Relaxed structures from a DFT study of Te on P's site at the P core of the Lomer edge dislocation in GaP (F-43m)

They can include metastable forms and reference structures, such as a clean host or a free molecule. Learned potentials proposed many of the starting structures, and made any amorphous part.

The defect in the perfect supercell (Ga288P287Te, charge +1), relaxed in r2SCAN:
576
Lattice="20.0321 -18.8864 0 20.0321 18.8864 0 0 0 15.4207" pbc="T T T"
P 20.037 -16.521 0.001
Ga 22.264 -15.737 0
P 15.581 -13.373 0
P 22.259 -13.377 0
Ga 17.809 -12.588 0
Ga 24.484 -12.593 0
P 11.128 -10.228 -0.001
P 17.806 -10.229 0
P 24.48 -10.231 0.001
Ga 13.354 -9.442 0
Ga 20.032 -9.443 0
Ga 26.704 -9.45 0.003
P 13.354 -7.082 0
P 20.03 -7.083 0
P 26.703 -7.085 0.001
Ga 8.904 -6.295 0
Ga 15.58 -6.296 0
Ga 22.254 -6.295 0
Ga 28.927 -6.308 0.017
P 8.905 -3.935 0
P 15.579 -3.936 0
P 22.251 -3.935 -0.001
P 28.88 -3.939 0.02
P 35.66 -3.939 0.034
Ga 4.459 -3.147 0
Ga 11.13 -3.15 0
Ga 17.803 -3.149 0
Ga 24.471 -3.144 0.001
P 4.455 -0.787 0
P 11.13 -0.789 0
P 17.805 -0.789 0
P 24.477 -0.784 0
P 37.849 -0.781 0.002
P 31.147 -0.732 0.02
Ga 0.014 0.006 0.001
Ga 6.681 -0.002 0
Ga 13.355 -0.004 0
Ga 20.028 0 0
Ga 26.696 0.009 0.006
Ga 33.397 0.014 0.017
P 6.678 2.358 0
P 13.355 2.357 0
P 20.03 2.36 0
P 26.704 2.367 0
P 33.387 2.369 0.001
Ga 8.904 3.141 0
Ga 15.581 3.14 0
Ga 22.254 3.15 0
Ga 28.927 3.158 0
Ga 35.617 3.156 0.003
P 8.902 5.502 0
P 15.582 5.501 0.001
P 22.256 5.51 0
P 28.933 5.515 -0.001
Ga 11.128 6.281 0.001
Ga 17.807 6.29 0
Ga 24.481 6.298 0
Ga 31.159 6.3 0
P 11.127 8.645 0.002
P 17.809 8.653 0.001
P 24.483 8.658 0
Ga 13.365 9.397 0.017
Ga 20.035 9.441 0
Ga 26.709 9.446 0
P 13.376 11.762 0.034
P 20.037 11.803 0.001
P 26.71 11.806 0
Ga 22.264 12.592 0
P 22.265 14.952 0.001
Ga 17.854 15.745 0.017
Ga 31.025 -3.05 0.225
Ga 18.924 -15.735 1.928
P 18.92 -13.376 1.928
P 25.597 -13.379 1.928
Ga 14.468 -12.586 1.929
Ga 21.146 -12.591 1.928
P 14.467 -10.227 1.927
P 21.143 -10.231 1.928
P 27.82 -10.234 1.928
Ga 10.015 -9.441 1.927
Ga 16.693 -9.442 1.927
Ga 23.367 -9.445 1.929
P 10.016 -7.082 1.927
P 16.692 -7.082 1.927
P 23.366 -7.084 1.928
P 30.042 -7.091 1.935
Ga 12.242 -6.296 1.927
Ga 18.917 -6.296 1.927
Ga 25.588 -6.298 1.931
Ga 32.26 -6.309 1.938
P 5.568 -3.934 1.928
P 12.242 -3.936 1.927
P 18.916 -3.936 1.927
P 25.569 -3.936 1.935
Ga 7.794 -3.148 1.928
Ga 14.467 -3.15 1.927
Ga 21.138 -3.147 1.927
Ga 34.508 -3.129 1.938
P 1.12 -0.785 1.929
P 7.792 -0.788 1.927
P 14.467 -0.79 1.927
P 21.14 -0.787 1.927
P 27.812 -0.78 1.932
P 34.506 -0.777 1.935
Ga 3.346 0.002 1.928
Ga 10.018 -0.004 1.928
Ga 16.692 -0.004 1.927
Ga 23.363 0.004 1.929
Ga 36.738 0.009 1.93
P 3.342 2.362 1.928
P 10.017 2.357 1.928
P 16.693 2.357 1.928
P 23.367 2.363 1.927
P 30.04 2.387 1.935
P 36.728 2.366 1.928
Ga 5.568 3.146 1.928
Ga 12.242 3.14 1.928
Ga 18.917 3.146 1.927
Ga 25.59 3.154 1.929
Ga 32.273 3.158 1.931
P 12.243 5.502 1.929
P 18.919 5.507 1.928
P 25.594 5.512 1.927
P 32.274 5.515 1.928
Ga 7.79 6.29 1.928
Ga 14.472 6.275 1.933
Ga 21.144 6.295 1.927
Ga 27.818 6.301 1.927
P 14.477 8.635 1.941
P 21.146 8.656 1.927
P 27.821 8.66 1.927
Ga 10.013 9.43 1.93
Ga 16.699 9.436 1.929
Ga 23.372 9.444 1.927
P 16.698 11.801 1.93
P 23.373 11.805 1.928
Ga 18.928 12.588 1.929
Ga 25.599 12.593 1.927
P 18.942 14.95 1.941
Ga 21.166 15.742 1.933
P 32.282 -3.939 1.975
Ga 27.778 -3.14 1.953
Ga 30.026 0.039 1.954
P 20.035 -16.524 3.855
Ga 22.262 -15.738 3.855
P 15.581 -13.375 3.855
P 22.259 -13.378 3.855
Ga 17.807 -12.589 3.855
Ga 24.484 -12.592 3.855
P 11.128 -10.227 3.855
P 17.805 -10.23 3.855
P 24.482 -10.231 3.855
Ga 13.354 -9.441 3.855
Ga 20.03 -9.444 3.855
Ga 26.706 -9.446 3.856
P 13.354 -7.082 3.855
P 20.029 -7.084 3.855
P 26.704 -7.084 3.856
Ga 8.905 -6.295 3.855
Ga 15.58 -6.296 3.855
Ga 22.252 -6.296 3.856
Ga 28.925 -6.295 3.862
P 8.906 -3.935 3.854
P 15.578 -3.936 3.854
P 22.245 -3.935 3.857
P 28.927 -3.933 3.859
P 35.618 -3.934 3.857
Ga 4.461 -3.146 3.857
Ga 11.131 -3.15 3.855
Ga 17.802 -3.15 3.854
Ga 24.463 -3.144 3.862
Ga 31.15 -3.139 3.886
P 4.456 -0.786 3.856
P 11.13 -0.789 3.855
P 17.804 -0.79 3.854
P 24.475 -0.784 3.856
P 31.157 -0.779 3.859
P 37.843 -0.785 3.857
Ga 0.007 0.003 3.856
Ga 6.682 -0.001 3.855
Ga 13.355 -0.004 3.855
Ga 20.027 0 3.855
Ga 26.696 0.009 3.859
Ga 33.383 0.01 3.862
P 6.679 2.36 3.855
P 13.356 2.357 3.855
P 20.03 2.36 3.854
P 26.703 2.367 3.856
P 33.386 2.367 3.856
Ga 8.905 3.144 3.855
Ga 15.582 3.139 3.857
Ga 22.253 3.15 3.854
Ga 28.924 3.165 3.862
Ga 35.614 3.153 3.856
P 8.903 5.506 3.855
P 15.584 5.499 3.859
P 22.256 5.51 3.854
P 28.931 5.521 3.857
Ga 11.129 6.288 3.856
Ga 17.807 6.292 3.855
Ga 24.481 6.299 3.855
Ga 31.159 6.301 3.856
P 11.129 8.652 3.857
P 17.809 8.654 3.857
P 24.483 8.659 3.854
Ga 13.354 9.434 3.857
Ga 20.036 9.441 3.856
Ga 26.709 9.447 3.854
P 13.357 11.8 3.856
P 20.035 11.802 3.857
P 26.71 11.806 3.854
Ga 15.583 12.59 3.855
Ga 22.263 12.591 3.856
P 22.268 14.952 3.859
Ga 17.816 15.743 3.857
Ga 18.923 -15.736 5.782
P 18.92 -13.377 5.782
P 25.597 -13.379 5.782
Ga 14.467 -12.588 5.782
Ga 21.146 -12.591 5.782
P 14.467 -10.229 5.782
P 21.144 -10.231 5.782
P 27.821 -10.232 5.782
Ga 10.015 -9.44 5.782
Ga 16.692 -9.443 5.782
Ga 23.368 -9.444 5.782
P 10.017 -7.081 5.782
P 16.692 -7.083 5.782
P 23.366 -7.083 5.782
P 30.046 -7.085 5.782
Ga 12.242 -6.295 5.782
Ga 18.916 -6.296 5.782
Ga 25.588 -6.295 5.782
Ga 32.27 -6.301 5.782
P 5.572 -3.934 5.782
P 12.242 -3.936 5.782
P 18.911 -3.936 5.782
P 25.586 -3.934 5.782
P 32.28 -3.938 5.783
Ga 14.467 -3.15 5.782
Ga 7.796 -3.148 5.782
Ga 21.132 -3.147 5.783
Ga 27.807 -3.142 5.782
Ga 34.504 -3.141 5.782
P 1.117 -0.786 5.782
P 7.793 -0.788 5.782
P 14.468 -0.79 5.782
P 21.139 -0.786 5.782
P 27.816 -0.782 5.782
P 34.502 -0.783 5.782
Ga 3.345 0.001 5.782
Ga 10.019 -0.002 5.782
Ga 16.693 -0.006 5.782
Ga 23.361 0.005 5.782
Ga 30.038 0.013 5.782
Ga 36.73 0.006 5.782
P 3.341 2.361 5.782
P 10.018 2.359 5.782
P 16.695 2.354 5.782
P 23.365 2.364 5.782
P 30.044 2.37 5.782
P 36.727 2.364 5.782
Ga 5.567 3.146 5.782
Ga 12.243 3.142 5.782
Ga 18.918 3.146 5.782
Ga 25.588 3.155 5.782
Ga 32.27 3.156 5.782
P 12.243 5.504 5.782
P 18.92 5.507 5.782
P 25.593 5.514 5.782
P 32.273 5.513 5.782
Ga 7.79 6.292 5.782
Ga 14.468 6.288 5.782
Ga 21.145 6.295 5.782
Ga 27.816 6.307 5.782
P 14.47 8.652 5.782
P 21.147 8.655 5.782
P 27.82 8.664 5.782
Ga 10.013 9.438 5.782
Ga 16.695 9.441 5.782
Ga 23.373 9.444 5.782
P 16.695 11.804 5.782
P 23.373 11.804 5.782
Ga 18.923 12.591 5.782
Ga 25.6 12.592 5.782
P 18.925 14.952 5.782
Ga 21.153 15.741 5.782
P 20.035 -16.524 7.71
Ga 22.262 -15.738 7.71
P 15.581 -13.375 7.71
P 22.259 -13.378 7.71
Ga 17.807 -12.589 7.709
Ga 24.484 -12.592 7.71
P 11.128 -10.227 7.71
P 17.805 -10.23 7.71
P 24.482 -10.231 7.71
Ga 13.354 -9.441 7.71
Ga 20.03 -9.444 7.71
Ga 26.706 -9.446 7.709
P 13.354 -7.082 7.71
P 20.029 -7.084 7.71
P 26.704 -7.084 7.708
Ga 8.905 -6.295 7.71
Ga 15.58 -6.296 7.71
Ga 22.252 -6.296 7.709
Ga 28.925 -6.295 7.703
P 8.906 -3.935 7.71
P 15.578 -3.936 7.711
P 22.245 -3.935 7.708
P 28.926 -3.933 7.706
P 35.618 -3.934 7.708
Ga 4.461 -3.146 7.708
Ga 11.131 -3.15 7.71
Ga 17.802 -3.15 7.711
Ga 24.463 -3.144 7.703
Ga 31.149 -3.139 7.679
P 4.456 -0.786 7.709
P 11.13 -0.789 7.71
P 17.804 -0.79 7.711
P 24.475 -0.784 7.708
P 31.157 -0.779 7.706
P 37.843 -0.785 7.708
Ga 0.007 0.003 7.709
Ga 6.682 -0.001 7.71
Ga 13.355 -0.004 7.71
Ga 20.027 0 7.71
Ga 26.696 0.009 7.705
Ga 33.383 0.01 7.703
P 6.679 2.36 7.71
P 13.356 2.357 7.71
P 20.03 2.36 7.71
P 26.703 2.368 7.708
P 33.386 2.367 7.709
Ga 8.905 3.144 7.71
Ga 15.582 3.139 7.708
Ga 22.253 3.15 7.71
Ga 28.924 3.165 7.703
Ga 35.614 3.153 7.709
P 8.903 5.506 7.71
P 15.584 5.499 7.706
P 22.256 5.51 7.71
P 28.931 5.521 7.708
Ga 11.129 6.288 7.709
Ga 17.807 6.292 7.709
Ga 24.481 6.299 7.71
Ga 31.159 6.301 7.709
P 11.129 8.652 7.708
P 17.809 8.654 7.708
P 24.483 8.659 7.71
Ga 13.354 9.434 7.708
Ga 20.035 9.441 7.709
Ga 26.709 9.447 7.711
P 13.357 11.8 7.708
P 20.036 11.802 7.708
P 26.71 11.806 7.711
Ga 15.583 12.59 7.709
Ga 22.263 12.591 7.709
P 22.268 14.952 7.706
Ga 17.816 15.743 7.707
Ga 18.924 -15.734 9.637
P 18.92 -13.376 9.637
P 25.597 -13.379 9.637
Ga 14.468 -12.586 9.636
Ga 21.146 -12.591 9.637
P 14.467 -10.227 9.637
P 21.143 -10.231 9.637
P 27.82 -10.234 9.636
Ga 10.015 -9.441 9.638
Ga 16.693 -9.442 9.637
Ga 23.367 -9.445 9.636
P 10.016 -7.082 9.638
P 16.692 -7.082 9.638
P 23.366 -7.084 9.637
P 30.042 -7.091 9.629
Ga 12.242 -6.296 9.638
Ga 18.917 -6.296 9.638
Ga 25.588 -6.298 9.634
Ga 32.26 -6.309 9.626
P 5.568 -3.934 9.637
P 12.242 -3.936 9.638
P 18.916 -3.936 9.638
P 25.569 -3.936 9.629
P 32.282 -3.939 9.589
Ga 7.794 -3.148 9.637
Ga 14.467 -3.15 9.638
Ga 21.138 -3.147 9.638
Ga 27.778 -3.14 9.611
Ga 34.508 -3.129 9.626
P 1.12 -0.785 9.636
P 7.792 -0.788 9.637
P 14.467 -0.789 9.638
P 21.14 -0.787 9.638
P 27.812 -0.78 9.633
P 34.506 -0.777 9.629
Ga 3.346 0.002 9.637
Ga 10.018 -0.004 9.637
Ga 16.692 -0.004 9.638
Ga 23.363 0.003 9.636
Ga 30.026 0.039 9.61
Ga 36.738 0.009 9.635
P 3.342 2.362 9.637
P 10.017 2.357 9.637
P 16.693 2.357 9.637
P 23.367 2.363 9.638
P 30.04 2.387 9.63
P 36.728 2.366 9.636
Ga 5.568 3.146 9.637
Ga 12.242 3.14 9.637
Ga 18.917 3.146 9.638
Ga 25.59 3.154 9.636
Ga 32.273 3.158 9.634
P 12.242 5.502 9.636
P 18.919 5.507 9.637
P 25.594 5.512 9.638
P 32.274 5.515 9.637
Ga 7.79 6.29 9.637
Ga 14.472 6.276 9.632
Ga 21.144 6.295 9.638
Ga 27.819 6.301 9.638
P 14.477 8.635 9.624
P 21.146 8.656 9.637
P 27.821 8.66 9.638
Ga 10.013 9.43 9.635
Ga 16.699 9.436 9.636
Ga 23.372 9.444 9.638
P 16.698 11.801 9.634
P 23.373 11.805 9.637
Ga 18.928 12.588 9.636
Ga 25.599 12.593 9.638
P 18.942 14.95 9.624
Ga 21.165 15.742 9.632
Ga 31.025 -3.05 11.339
Ga 28.927 -6.308 11.548
P 28.88 -3.939 11.545
P 35.66 -3.939 11.53
P 31.147 -0.732 11.544
Ga 33.397 0.013 11.548
Ga 13.365 9.396 11.548
P 13.376 11.762 11.53
Ga 17.854 15.745 11.548
P 20.037 -16.521 11.564
Ga 22.264 -15.737 11.564
P 15.581 -13.373 11.564
P 22.259 -13.377 11.565
Ga 17.809 -12.588 11.565
Ga 24.484 -12.593 11.564
P 11.128 -10.228 11.566
P 17.806 -10.229 11.565
P 24.48 -10.231 11.564
Ga 13.354 -9.442 11.565
Ga 20.032 -9.443 11.565
Ga 26.705 -9.45 11.562
P 13.354 -7.082 11.565
P 20.03 -7.083 11.565
P 26.703 -7.085 11.564
Ga 8.904 -6.295 11.565
Ga 15.58 -6.296 11.565
Ga 22.254 -6.295 11.565
P 8.905 -3.935 11.565
P 15.579 -3.936 11.565
P 22.251 -3.935 11.566
Ga 4.459 -3.147 11.565
Ga 11.13 -3.15 11.565
Ga 17.803 -3.149 11.565
Ga 24.471 -3.144 11.564
P 4.455 -0.787 11.565
P 11.13 -0.789 11.565
P 17.805 -0.789 11.565
P 24.477 -0.785 11.564
P 37.849 -0.781 11.562
Ga 0.013 0.006 11.564
Ga 6.681 -0.002 11.565
Ga 13.355 -0.004 11.565
Ga 20.028 0 11.565
Ga 26.696 0.009 11.559
P 6.678 2.358 11.565
P 13.355 2.357 11.565
P 20.03 2.36 11.565
P 26.705 2.367 11.564
P 33.387 2.369 11.564
Ga 8.904 3.141 11.565
Ga 15.581 3.14 11.565
Ga 22.254 3.149 11.565
Ga 28.927 3.158 11.564
Ga 35.617 3.156 11.562
P 8.902 5.502 11.564
P 15.582 5.502 11.564
P 22.256 5.51 11.565
P 28.933 5.515 11.566
Ga 11.128 6.281 11.564
Ga 17.807 6.29 11.565
Ga 24.481 6.298 11.565
Ga 31.159 6.3 11.565
P 11.127 8.645 11.563
P 17.809 8.653 11.564
P 24.483 8.658 11.565
Ga 20.035 9.441 11.565
Ga 26.709 9.446 11.565
P 20.037 11.803 11.564
P 26.71 11.806 11.565
Ga 15.6 12.578 11.569
Ga 22.264 12.592 11.565
P 22.265 14.952 11.564
Ga 18.934 -15.725 13.493
P 18.924 -13.369 13.493
P 25.591 -13.385 13.493
Ga 14.468 -12.588 13.493
Ga 21.15 -12.587 13.493
P 14.467 -10.229 13.493
P 21.146 -10.227 13.493
P 27.805 -10.25 13.493
Ga 10.015 -9.441 13.493
Ga 16.693 -9.443 13.493
Ga 23.37 -9.443 13.493
P 10.016 -7.082 13.493
P 16.692 -7.083 13.493
P 23.369 -7.081 13.493
P 30.007 -7.124 13.493
Ga 32.273 -6.579 13.492
Ga 12.242 -6.296 13.493
Ga 18.917 -6.296 13.493
Ga 25.592 -6.295 13.493
P 5.568 -3.934 13.493
P 12.242 -3.936 13.493
P 18.915 -3.936 13.493
P 25.588 -3.933 13.493
Te 32.275 -3.934 13.493
Ga 7.794 -3.148 13.493
Ga 14.467 -3.15 13.493
Ga 21.138 -3.147 13.493
Ga 27.802 -3.129 13.493
Ga 34.767 -3.051 13.493
P 1.118 -0.786 13.493
P 7.792 -0.788 13.493
P 14.467 -0.789 13.493
P 21.141 -0.787 13.493
P 27.809 -0.776 13.493
P 34.526 -0.733 13.493
Ga 3.345 0 13.493
Ga 10.018 -0.004 13.493
Ga 16.692 -0.004 13.493
Ga 23.363 0.004 13.493
Ga 30.024 0.015 13.493
Ga 36.763 0.036 13.493
P 3.339 2.359 13.493
P 10.017 2.357 13.493
P 16.693 2.357 13.493
P 23.367 2.363 13.493
P 30.045 2.37 13.493
P 36.738 2.385 13.493
Ga 5.565 3.142 13.493
Ga 12.242 3.14 13.493
Ga 18.917 3.146 13.493
Ga 25.59 3.153 13.493
Ga 32.273 3.154 13.493
P 12.242 5.502 13.493
P 18.919 5.507 13.493
P 25.594 5.512 13.493
P 32.273 5.512 13.493
Ga 7.784 6.277 13.493
Ga 14.47 6.281 13.493
Ga 21.144 6.295 13.493
Ga 27.818 6.302 13.493
P 14.471 8.644 13.493
P 21.146 8.656 13.493
P 27.821 8.66 13.493
Ga 9.995 9.398 13.493
Ga 16.698 9.43 13.493
Ga 23.372 9.444 13.493
P 16.706 11.796 13.492
P 23.373 11.805 13.493
Ga 18.934 12.591 13.493
Ga 25.599 12.592 13.493
P 18.931 14.953 13.493
Ga 21.159 15.741 13.493
Ga 15.6 12.578 15.416
